Task: estimate the HSE06 result for the neutral Hg self-interstitial in Cd4HgS2Se3 (P1) (30-atom simulation cell).
Answer: computed widest gap near the Fermi level 0.859 eV and computed gap between filled and empty levels 0.859 eV

Task: estimate the PBEsol result for Rh3Sn4 (P-1).
Answer: volume 20 Å³/atom

Q: What does HSE06 give for a (10-11)-oriented surface of ilmenite-type CaSnO3 (13.6 Å thin film)?
A: The electron affinity is 2.3 eV.

Q: What does HSE06 give for a Hf-for-vanadium substitution in ZrVGe (I4/mmm) (1/10 substitution) (remark: doubtful: it includes the strain energy of another functional's geometry)?
A: The substitution energy is 0.2 eV.